Calculated properties

Mn₂CuSn in #40, (100) facet, slab thickness = 6.4 Å by PBEsol -> net spin moment 1.43 μB/atom
BiSbAsPO₈ in #6 by PBEsol (remark: doubtful: the cell and its end members may not have kept one structure) -> mixing energy relative to BiSbAs₂O₈ and BiSbP₂O₈ in the Pm structure 7.869 meV/atom
HfSn₂Se₆ in #12 by PET-OMAD-S+D3(BJ) (machine-learned potential) -> volume per atom 23.6 Å³ per atom
InSbSe2Te, sheet by PBEsol (remark: doubtful) -> E_vac − E_VBM 5.64 eV
nickel monosilicide (NiSi) in #59, (001) facet, slab thickness = 14.0 Å by PBE (remark: doubtful: it includes the strain energy of another functional's geometry) -> surface formation energy 1.87 J m-2
Co₂Cr₃FeO₈ in #166 by SevenNet-0 (machine-learned potential) (remark: not the ground state) -> bulk modulus B0 161 GPa
monoclinic gallium oxide, (100) facet, slab thickness = 6.0 Å by PBEsol -> calculated electronic band gap 2.22 eV; vs lab value: bulk Ga2O3 (β, C2/m): optical gap = 4.7 eV (single crystal, (100) face, UV transmission)
TiRuSi in #62, (001) facet, slab thickness = 3.6 Å by PBE -> surface formation energy 2.25 J m-2
Pd in Fm-3m, (001) surface, 5.9 Å film by r²SCAN -> mean nearest-neighbour (NN) spacing 2.751 Å, distance between the top and bottom atomic planes of the slab 3.861 Å, separation of the closest pair of atoms 2.751 Å
antifluorite diiridium phosphide by PBE -> a-axis length 5.588 Å, crystal density 15.81 g/cm³, mean nearest-neighbour (NN) spacing 2.420 Å, separation of the closest pair of atoms 2.420 Å; vs lab value: a = 5.535 Å (antifluorite), density = 16.163 g/cm³ (x-ray)
Zr2Sn2S7Se in Cm by HSE06@PBE -> calculated largest Eg near the Fermi energy 1.104 eV, calculated energy of the lowest unoccupied state relative to the highest occupied state 1.104 eV
ordered Ge₀.₅Si₀.₅O₂ in #12, (100) facet, slab thickness = 13.1 Å by PBE+D3 (remark: doubtful: it includes the strain energy of another functional's geometry) -> surface formation energy 1.81 J m-2
Hf₃NbO₈ in #25, neutral hafnium vacancy (V_Hf) (site 1 of 2), 24-atom supercell, referenced to the pure elements by SevenNet-l3i5 (machine-learned potential) -> defect formation energy 9.68 eV
SnSi4Ge5 in R3m, neutral Si vacancy (site 1 of 4), 30-atom cell by PBEsol -> electronic DOS in a window of about ±0.4 eV centered on the Fermi energy 0.206 states/eV per atom
orthorhombic platinum silicide in #62 by r²SCAN -> a-axis length 5.618 Å, lattice parameter b 3.612 Å, unit cell dimension c 5.943 Å, crystal density 12.29 g/cm³, mean nearest-neighbour (NN) spacing 2.416 Å, separation of the closest pair of atoms 2.416 Å; vs lab value: a = 5.93 Å (oP8, on the paper's own axes), density = 12.4 g/cm³ (orthorhombic, 298 K)
AlInGa₂O₆ in #146 by PBEsol -> electron band mass 0.25 m0
arsenic triselenide (As₂Se₃) in #12, 2D slab, number of layers: 1 by rev-vdW-DF2 -> calculated direct band gap 0.954 eV; vs lab value: bulk As2Se3 (phase not stated): smallest direct gap = 2.0 eV (single crystal, 300 K, optical absorption)
Cd₄Zn₂SeSTe₄ in #5 by LDA -> bulk modulus B0 54 GPa
LiCd₅Ag₆Sn₄ in #42 by PET-MAD-S 1.6 (machine-learned potential) (remark: doubtful: it relaxed to a cell whose proportions differ from the given one's by over 8%) -> bulk modulus B0 60 GPa
ordered GeS₀.₅Se₁.₅ in #5, boron incorporated on the germanium sublattice (B_Ge) (next to 2 S and 2 Se), site fraction 1/12 by PBEsol (remark: doubtful: the moment doesn't fit the electron count, so bands are partly filled on this k-mesh) -> total spin magnetic moment of the cell 0.820 Bohr magnetons, largest atomic spin magnetic moment 0.113 Bohr magnetons
TaNbN in #157 by LDA -> electronic DOS in a window of about ±0.4 eV centered on the Fermi energy 0.403 states/eV per atom
4H-silicon carbide in #186, (10-10) facet, H-capped slab of thickness 5.3 Å by HSE03 -> calculated direct band gap 3.970 eV; vs lab value: bulk SiC (3C, F-43m): smallest direct gap = 6.0 eV (298 K)
ordered AlAs₀.₅P₀.₅ in #115, neutral phosphorus vacancy (V_P), supercell size: 64 atoms by HSE06 -> calculated largest Eg near the Fermi energy 1.695 eV, calculated energy of the lowest unoccupied state relative to the highest occupied state 0.053 eV, total spin magnetic moment of the cell 1 Bohr magnetons, largest atomic spin magnetic moment 0.005 Bohr magnetons
rhombohedral Bi in R-3m, (11-20) surface, 13.8 Å film by PBEsol -> electronic DOS in a window of about ±0.2 eV centered on the Fermi energy 0.298 states/eV per atom